Simulation summary

Compound; Functional; Remark; Nearest-neighbour distance to Re at the saddle point for the most facile hop [Å]; Vertical distance above the clean surface's outermost atom at the saddle of the minimum-barrier hop [Å]; Bader charge at the saddle point of the lowest-barrier hop [e]; abs(m_s) of the adatom from Hirshfeld partitioning, saddle point of the lowest-barrier hop [μB]
single Co adatom on Ru(0001) covered by one pseudomorphic Re layer; r2SCAN+rVV10; the added element's arrangement is assumed; 2.41; 1.96; 0.17; 2.09